Calculated properties

Zr2FeRh (P4/mmm)
functional: DFT-r2SCAN
states at the Fermi level per eV per atom of its element (Zr 4d): 0.60
states at the Fermi level per eV per atom of its element (Fe 3d): 0.46
states at the Fermi level per eV per atom of its element (Rh 4d): 0.39